Calculated properties

[HSE] RbCa2Cl5 [Immm], (100) surface, 4.2 Å film: mean distance to the nearest neighbour = 2.761 Å, distance between the film's outermost nuclei = 3.400 Å, shortest distance between two atoms = 2.662 Å
[r²SCAN] Cu3Ga [Pm-3m, cubic]: lattice constant a = 3.648 Å, density = 8.905 g/cm³, mean distance to the nearest neighbour = 2.580 Å, mean distance from Cu to its 12 nearest neighbours = 2.580 Å
[HSEsol+SOC] LaZnAl (100) surface [Imm2, orthorhombic], 6.9 Å slab (remark: doubtful: it includes the strain energy of another functional's geometry): surface energy = 1.3 J/m2
[HISS] Fe3CoPt4 [P4/mmm, tetragonal]: calculated band gap = 0.0 eV